Crystal & Symmetry & Case & Functional & Result & measured \\
\hline
Ga$_{7}$AlAs$_{8}$ & No. 216 & - & hybrid DFT (HSE06) & computed band gap in the presence of spin-orbit coupling 1.43 eV & - \\
Li$_{16}$Ta$_{15}$NbO$_{48}$ & No. 8 & - & r²SCANh & computed band gap in the presence of spin-orbit coupling 4.02 eV; volumetric mass density 7.60 g/cm³; energy relative to competing phases 111 meV atom⁻¹ & - \\
BiGa$_{3}$(NO$_{2}$)$_{4}$(NO$_{3}$)$_{16}$ & No. 82 & - & HSE06+D3 & computed band gap in the presence of spin-orbit coupling 3.80 eV; volumetric mass density 2.46 g/cm³; energy relative to competing phases 4 meV atom⁻¹ & - \\
Be$_{7}$HgSi$_{8}$As$_{4}$P$_{12}$ & No. 1 & - & hybrid DFT (HSE06) & computed band gap in the presence of spin-orbit coupling 1.41 eV; volumetric mass density 3.40 g/cm³; energy relative to competing phases 37 meV atom⁻¹ & - \\
Sn$_{8}$O$_{8}$(TeO$_{4}$)(SO$_{4}$)$_{7}$ & No. 5 & - & r²SCANh & computed band gap in the presence of spin-orbit coupling 4.02 eV; volumetric mass density 4.29 g/cm³; energy relative to competing phases 52 meV atom⁻¹ & - \\
cinnabar-type HgSe & No. 154 & gap: HSE06, wavelength: 589, thickness: 500 & HSE06 (with r²SCAN's spin-orbit coupling added) & computed band gap in the presence of spin-orbit coupling 1.40 eV; computed difference between the minimum direct and fundamental band gaps including spin–orbit coupling 0.03 eV & HgSe (F-43m): band gap 0.0 eV (zero-gap material) \\
Ta$_{4}$Nb$_{7}$O$_{24}$(PO$_{4}$)F$_{4}$ & No. 35 & - & hybrid DFT (HSE06) & computed band gap in the presence of spin-orbit coupling 3.36 eV; volumetric mass density 6.03 g/cm³; energy relative to competing phases 130 meV atom⁻¹ & - \\
Gd$_{7}$BiNb$_{8}$O$_{32}$ & No. 5 & - & hybrid DFT (HSE06) & computed band gap in the presence of spin-orbit coupling 4.48 eV & - \\
Sc$_{10}$Se$_{19}$ & No. 86 & - & r²SCANh & computed band gap in the presence of spin-orbit coupling 0.52 eV; volumetric mass density 5.43 g/cm³; energy relative to competing phases 174 meV atom⁻¹ & - \\
ZrTi7(CO3)16 & P-1 & - & r²SCANh & computed band gap in the presence of spin-orbit coupling 3.28 eV; volumetric mass density 2.72 g/cm³; energy relative to competing phases 37 meV atom⁻¹ & - \\
Sr3HgGa8(SeO3)16 & P1 & - & HSEsol & computed band gap in the presence of spin-orbit coupling 3.97 eV; volumetric mass density 5.03 g/cm³; energy relative to competing phases 2 meV atom⁻¹ & - \\
YZn$_{8}$In$_{7}$Al$_{8}$O$_{32}$ & No. 12 & - & r²SCANh & computed band gap in the presence of spin-orbit coupling 3.31 eV; volumetric mass density 5.52 g/cm³; energy relative to competing phases 96 meV atom⁻¹ & - \\
Mg26CdSe27 & Fm-3m & - & r²SCANh & computed band gap in the presence of spin-orbit coupling 2.73 eV; volumetric mass density 4.31 g/cm³; energy relative to competing phases 17 meV atom⁻¹ & - \\
Cd$_{8}$Ga$_{7}$SbP$_{8}$S$_{8}$ & No. 1 & - & r²SCANh & computed band gap in the presence of spin-orbit coupling 1.38 eV; volumetric mass density 4.54 g/cm³; energy relative to competing phases 93 meV atom⁻¹ & - \\
Hg$_{3}$Cd$_{8}$SnS$_{12}$ & No. 1 & - & HSEsol & computed band gap in the presence of spin-orbit coupling 1.13 eV; volumetric mass density 5.50 g/cm³; energy relative to competing phases 47 meV atom⁻¹ & - \\
LiAg$_{7}$Zn$_{16}$Al$_{8}$O$_{32}$ & No. 121 & - & r²SCANh & computed band gap in the presence of spin-orbit coupling 1.72 eV; volumetric mass density 5.53 g/cm³; energy relative to competing phases 82 meV atom⁻¹ & - \\